formula & space group & method & Debye velocity v$_{D}$ [km/s] & max. P-wave velocity V$_{P}$ over all directions [km/s] & minimum sound velocity over all directions [km/s] & polycrystalline acoustic impedance [MRayl] & minimum lattice thermal conductivity at 300 K (Cahill model) [W/m·K] \\
\hline
Zn$_{2}$InPS$_{2}$ & Cmc2$_{1}$ & r2SCAN+rVV10 & 3.05 & 5.65 & 2.48 & 22.8 & 0.71 \\
tetragonal yttrium(III) phosphate & - & r²SCAN & 4.26 & 9.40 & 2.03 & 31.7 & 1.28 \\
ZnNi3O7 & R-3 & r2SCAN+U & 2.96 & 8.04 & 1.71 & 31.7 & 1.21 \\
wurtzite carborundum & - & r²SCAN & 8.66 & 13.35 & 7.15 & 40.0 & 1.72 \\
Al$_{2}$Si$_{2}$O$_{7}$ & P-1 & r²SCAN & 5.79 & 10.51 & 4.45 & 29.6 & 1.57 \\
NaTi2BrCl8 & P21/m & r2SCAN+U+rVV10 & 2.02 & 3.85 & 1.63 & 8.7 & 0.43 \\
alpha-VO(SO4) & P4/n & r2SCAN+U & 3.89 & 7.83 & 2.74 & 20.5 & 1.25 \\
LiCoSiO$_{4}$ & P4$_{1}$22 & r2SCAN+U & 5.66 & 9.35 & 4.30 & 38.7 & 1.70 \\
ScAsS$_{3}$ & Pnma & r2SCAN+rVV10 & 2.76 & 5.78 & 1.95 & 12.5 & 0.61 \\
TiPdPb & P-4m2 & r²SCAN & 2.16 & 4.30 & 1.54 & 40.2 & 0.56 \\
Y2W3O12 & P-1 & r²SCAN & 2.47 & 5.29 & 1.67 & 27.5 & 0.79 \\
Y4Mg3In14Sn3N24 & P3 & r²SCAN & 3.41 & 6.13 & 2.84 & 36.4 & 0.95 \\
Cs$_{7}$Cu$_{7}$O$_{12}$(O$_{2}$)$_{2}$ & C2/m & r2SCAN+U & 1.38 & 3.88 & 0.94 & 9.9 & 0.35 \\
GeRe$_{2}$O$_{6}$ & P-31m & r²SCAN & 4.53 & 7.73 & 3.62 & 72.9 & 1.44 \\
Al$_{6}$Sb$_{4}$Te$_{3}$ & Imm2 & r2SCAN+rVV10 & 2.47 & 4.44 & 1.79 & 16.0 & 0.45 \\